First-principles data

| compound | symmetry | system | theory | result |
|---|---|---|---|---|
| SrPd₄Ag | F4̄3m, No. 216 | neutral Ag monovacancy (VAg), 24-atom cell | HSE06 | average DOS within approximately ±0.4 eV of the Fermi level 0.488 states/eV per atom |
| Sc₆Rh₅Ge(001) surface | Immm, No. 71 | 20.5 Å film | r2SCAN | mean NN distance 2.740 Å; film thickness (nucleus to nucleus) 18.61 Å; minimum atomic pair distance r_min 2.614 Å |